Simulation summary

* adsorbed MoOBr2 on Mo(321): detailed balance with unit sticking on rev-vdW-DF2 (remark: this method missed its lab check on binding energies; a pose with a barely broken bond is lower; some starts fell apart, so it may be short-lived) log10 of the desorption rate constant in s⁻¹ (200 °C) -49.0, log10 of the desorption rate constant in s⁻¹ (300 °C) -37.2, log10 of the desorption rate constant in s⁻¹ (400 °C) -28.9